Calculated properties

MFM capacitor at V = 0 (film: Pca21 Hf0.5Zr0.5O2 (001), both electrodes: W (110)), 8 cation planes thick, ordered alloy, bcc W strained to fit the film, abrupt single-domain model, polarization counted from cubic fluorite, with 1/6 O removed for each outermost cation at its top interface / r²SCAN+rVV10 (remark: not checked against measurements; such voltages were far off in lab checks, mostly with the wrong sign) / built-in potential Vbi (n-type Schottky barrier at the top electrode minus that at the bottom, at D = 0) -0.09 V
CaRh2Ge2 (I4/mmm), (001) top surface, current in that plane and perpendicular to [100], single crystal with fully diffuse surfaces / r²SCAN + a Boltzmann size-effect model (remark: not checked against measurements; its bulk resistivity comes from a calculation that missed its lab check) / film resistivity ρ at t = 5 nm, T = 295 K 41.9 μΩ cm / film resistivity ρ at t = 10 nm, T = 295 K 30.2 μΩ cm / film resistivity ρ at t = 20 nm, T = 295 K 23.5 μΩ cm
*RhCl(CO)2 + *O → *RhCl(CO) + *CO2 on Rh(111) / rev-vdW-DF2 (remark: the saddle is only one stage's, and another may be higher; a lower path, on which other bonds change too, may exist; DFT didn't follow the whole path) / breaking Rh-C bond distance at the TS 2.06 Å / C-O separation at the saddle point for the nascent bond 1.73 Å / magnitude of the TS imaginary frequency with the slab atoms held fixed 361 cm^-1 / q_ads(TS), net Bader charge -0.87 e / zero-point vibrational energy correction to the forward reaction barrier -0.03 eV
one P atom on free-standing monolayer h-BN with a single B vacancy / RPBE-D3(0) on r²SCAN+rVV10 geometries (remark: r2SCAN+rVV10 missed the one such barrier measured; partly strain, at r2SCAN+rVV10's lattice constant) / transition-state energy for permeation relative to the free atom -5.76 eV / energy relative to an adatom on the pristine sheet (at the transition state for passing through) -5.62 eV
amorphous HfO2 on monolayer WS2, Hf atom (bonded to 8 O at 2.06 to 2.30 Å; 5.7 Å into the amorphous HfO2 from the interface) in a stack / HSE06 on HSE06+D3(BJ) geometries (remark: one small model of the interface) / ground-state intrinsic atomic orbital charge q_IAO of Hf 1.53 e
Pca21-phase Hf0.5Zr0.5O2 with scandium on 6.25% of its cation sites, 1.56% of its O sites vacant to compensate and a further 1.56% vacant without compensation, stress-free, one quasi-random Hf15Zr15Sc2O62 cell, single domain, axis 1 the long one and 3 along the polarization as counted from fluorite / GGA-PBEsol (remark: not checked against measurements) / C11 357 GPa / C22 369 GPa / C33 363 GPa / C23 126 GPa / C13 114 GPa / C12 144 GPa
bare amorphous Al2O3, reaction Al(acnac)2* + Hacnac(g) → Al(acnac)3* + H* (on O) (acnac = 4-iminopent-2-en-2-olate) at a top Al atom (originally bonded to 3 O), 1.11 nm² cell / r²SCAN+rVV10 (remark: not checked against measurements; a state may be metastable; crowded by its periodic images; one patch of a glass that a learned potential made) / reaction energy of ligand uptake -1.08 eV
amorphous In-Ga-Zn-O (In:Ga:Zn = 2:1:1), O atom (bonded to 1 In and 2 Ga at 1.82 to 2.13 Å), defect-free, quenched sample 1 / LAK on r²SCAN geometries (remark: such values missed their lab check; a learned potential made the glass) / ¹⁷O NMR quadrupolar coupling parameter C_Q 3.31 MHz
antiparallel bilayer of boron phosphide on MoS2 in AbA Cb stacking, sites lettered from the bottom, anions in capitals, strained to a common lattice / r²SCAN+rVV10 (remark: not checked against measurements) / energy relative to AbA Ba stacking -25.38 meV per unit cell / interlayer spacing d (between the facing atomic planes) 3.362 Å / electrostatic potential offset between vacuum plateaus (top minus bottom) 246.6 mV / interlayer shear phonon frequency with the layers treated as rigid 28.8 cm^-1 / layer-breathing phonon frequency with the layers treated as rigid 57.1 cm^-1 / sheet density of electrons donated by the lower layer to the upper layer -9.69 ×10¹² cm⁻²
oxygen vacancy in amorphous indium–gallium–zinc oxide (In:Ga:Zn atomic ratio 1:4:1), mean over 4 sites with 2 Ga + 1 Zn around the O site, Fermi level at the conduction band minimum, against ½O2 / HSE06 (remark: a learned potential made the glass; not checked against measurements; some of its traps are shallow in r2SCAN, and may ionise in a larger cell) / formation energy in charge state 0 3.80 eV
gas-phase reaction Hf(N(CH3)2)3Cp + cyclo[CH2SiH2CH2SiH2] → Hf(CH2SiH2CH2SiH2N(CH3)2)(N(CH3)2)2Cp, second reactant: a molecular model of a carbosilane ring of two Si; surface modeled: a low-k organosilicate / transition-state theory with Eckart tunneling on PBE0-D3(BJ)//ωB97X-D3(BJ) (remark: not checked against measurements; another of the model's groups binds in the highest saddle, which may lie too low) / common logarithm of the high-pressure limiting rate coefficient in cm³ molecule⁻¹ s⁻¹ at 100 °C -25.5 / common logarithm of the high-pressure limiting rate coefficient in cm³ molecule⁻¹ s⁻¹ at 200 °C -23.9 / common logarithm of the high-pressure limiting rate coefficient in cm³ molecule⁻¹ s⁻¹ at 300 °C -22.7 / common logarithm of the high-pressure limiting rate coefficient in cm³ molecule⁻¹ s⁻¹ at 400 °C -21.9
beta-Si3N4 (P6_3/m), Ga_Si, charge -1, no free-carrier scattering, 1e20 defects/cm³, averaged over directions / r²SCAN + T-matrix and Boltzmann transport (remark: this method missed its lab check on dopants that give free carriers; the defect's scattering is probably a little low; this method makes the pure crystal's conductivity far too high) / κL (300 K, defect IFC perturbation only) 143 W/(m K)